Simulation summary

crystal; symmetry; system; theory; RPA adsorption energy of CO [eV]
PdTm2As; P2_1/m, #11; (001) surface, sites: 2; RPA, on RPBE's structures; -1.64